DFT results

formula	case	functional	remark	reaction energy (from the separated reactants to the adsorbed products) [eV]
a-HfO₂ with a surface OH coverage of 6.7 per nm²	reaction Si(nPr)Cl3 → Si(nPr)Cl2* + Cl* (Si(nPr)Cl3 = trichloro(propyl)silane), in-plane cell area 1.19 nm²	HSE06-D3(BJ)//r²SCAN+rVV10	not checked against measurements; one patch of a glass that a learned potential made; other bonds change too	-1.94